Computed values

When rhombohedral Mg2MnFe3 [R-3m] is calculated with r2SCAN, the mass density is 5.05 g/cm³, the signed distance to the hull of all other phases (positive above) is 173 meV atom⁻¹, the cohesive energy (E_coh) is 3.27 eV per atom and the total density of states (TDOS) at EF is 0.78 per eV per atom.

When trigonal Tl2SnSb2S6 [P-3] is calculated with r²SCAN+rVV10, the mass density is 5.42 g/cm³, the signed distance to the hull of all other phases (positive above) is 19 meV atom⁻¹ and the cohesive energy (E_coh) is 3.33 eV per atom.

When tetragonal KInSe2 [I4/mcm] is calculated with r²SCAN+rVV10, the mass density is 4.64 g/cm³, the signed distance to the hull of all other phases (positive above) is -85 meV atom⁻¹ and the cohesive energy (E_coh) is 3.34 eV per atom.

We ran r2SCAN on orthorhombic Y12Cu5Bi [Immm] and found that its mass density is 5.60 g/cm³, its signed distance to the hull of all other phases (positive above) is 22 meV atom⁻¹, its cohesive energy (E_coh) is 4.21 eV per atom and its total density of states (TDOS) at EF is 0.83 per eV per atom.

We ran r2SCAN on rhombohedral Mg2ScSbO6 [R3] and found that its mass density is 4.71 g/cm³, its signed distance to the hull of all other phases (positive above) is -4 meV atom⁻¹ and its cohesive energy (E_coh) is 5.45 eV per atom.

When rhombohedral Cs3(CO3)F [R-3c] is calculated with r²SCAN+rVV10, the mass density is 4.56 g/cm³, the signed distance to the hull of all other phases (positive above) is 11 meV atom⁻¹ and the cohesive energy (E_coh) is 4.61 eV per atom.

We ran r2SCAN on Heusler Ni2VGa and found that its mass density is 8.36 g/cm³, its signed distance to the hull of all other phases (positive above) is 15 meV atom⁻¹, its cohesive energy (E_coh) is 4.51 eV per atom and its total density of states (TDOS) at EF is 0.71 per eV per atom.

We ran r2SCAN on skutterudite CeRu4P12 and found that its mass density is 5.80 g/cm³, its signed distance to the hull of all other phases (positive above) is -16 meV atom⁻¹ and its cohesive energy (E_coh) is 4.88 eV per atom.